Simulation summary

Crystal  Symmetry  Method  Result
YZnF5  C2/c  DFT (r2SCAN)  nearest neighbours (Zn–F) 1.96 Å; nearest neighbours (Y–F) 2.13 Å
Cs3Sn2Br9  #164  r2SCAN+rVV10  nearest neighbours (Sn–Br) 2.64 Å; nearest neighbours (Cs–Br) 3.83 Å
NpTaO5  #15  r2SCAN+U  nearest neighbours (Ta–O) 1.94 Å; nearest neighbours (Np–O) 1.95 Å
BaLaNiTe3  #63  r2SCAN+rVV10  nearest neighbours (Ni–Te) 2.63 Å; nearest neighbours (La–Te) 3.13 Å; nearest neighbours (Ba–Te) 3.49 Å
Tl3SrCd2F9  #164  DFT (r2SCAN)  nearest neighbours (Cd–F) 2.17 Å; nearest neighbours (Sr–F) 2.37 Å; nearest neighbours (Tl–F) 2.83 Å
Mg2AuGa  Fm-3m  DFT (r2SCAN)  nearest neighbours (Mg–Au) 2.85 Å; nearest neighbours (Mg–Ga) 2.85 Å
Cs2PdAuO4  #38  DFT (r2SCAN)  nearest neighbours (Pd–O) 1.98 Å; nearest neighbours (Au–O) 1.99 Å; nearest neighbours (Cs–O) 2.98 Å
ScCo5  #216  DFT (r2SCAN)  nearest neighbours (Co–Co) 2.37 Å; nearest neighbours (Sc–Co) 2.78 Å
KCuMnCl5  C2/c  r2SCAN+U+rVV10  nearest neighbours (Cu–Cl) 2.25 Å; nearest neighbours (Mn–Cl) 2.43 Å; nearest neighbours (K–Cl) 3.07 Å
RaHf(BO3)2  R-3c  DFT (r2SCAN)  nearest neighbours (B–O) 1.37 Å; nearest neighbours (Hf–O) 2.07 Å; nearest neighbours (Ra–O) 2.94 Å
La2NSe  #166  DFT (r2SCAN)  nearest neighbours (La–N) 2.67 Å; nearest neighbours (La–Se) 3.06 Å
C24H14  P21/c  r2SCAN+rVV10  nearest neighbours (C–H) 1.08 Å; nearest neighbours (C–C) 1.37 Å
CmAtO5  #15  DFT (r2SCAN)  nearest neighbours (At–O) 1.96 Å; nearest neighbours (Cm–O) 2.18 Å
RhNbO4  #12  DFT (r2SCAN)  nearest neighbours (Nb–O) 1.78 Å; nearest neighbours (Rh–O) 1.97 Å
Ti2NbSi2  #127  DFT (r2SCAN)  nearest neighbours (Si–Si) 2.38 Å; nearest neighbours (Ti–Si) 2.56 Å; nearest neighbours (Nb–Si) 2.65 Å
CaIn5  #65  DFT (r2SCAN)  nearest neighbours (In–In) 3.19 Å; nearest neighbours (Ca–In) 3.34 Å
VW8Mo4  R-3m  DFT (r2SCAN)  nearest neighbours (W–Mo) 2.68 Å; nearest neighbours (V–W) 2.70 Å; nearest neighbours (W–W) 2.73 Å
Sc7In  #225  DFT (r2SCAN)  nearest neighbours (Sc–In) 3.25 Å; nearest neighbours (Sc–Sc) 3.25 Å
SrCaRu2O8  P-3m1  DFT (r2SCAN)  nearest neighbours (Ru–O) 1.75 Å; nearest neighbours (Ca–O) 2.32 Å; nearest neighbours (Sr–O) 2.60 Å
Sr2Pt3GeSi4  #115  DFT (r2SCAN)  nearest neighbours (Pt–Si) 2.44 Å; nearest neighbours (Ge–Si) 2.55 Å; nearest neighbours (Sr–Si) 3.27 Å
Cs3RbAu6S5  P31m  r2SCAN+rVV10  nearest neighbours (Au–S) 2.31 Å; nearest neighbours (Rb–S) 3.41 Å; nearest neighbours (Cs–S) 3.48 Å
Na4Ce3MnS8  #166  DFT (r2SCAN)  nearest neighbours (Mn–S) 2.72 Å; nearest neighbours (Ce–S) 2.80 Å; nearest neighbours (Na–S) 2.91 Å
Tl3HgCd2F9  P-3m1  DFT (r2SCAN)  nearest neighbours (Cd–F) 2.19 Å; nearest neighbours (Hg–F) 2.27 Å; nearest neighbours (Tl–F) 3.03 Å
Zr2VB6  P6/mmm  DFT (r2SCAN)  nearest neighbours (B–B) 1.75 Å; nearest neighbours (V–B) 2.46 Å; nearest neighbours (Zr–B) 2.50 Å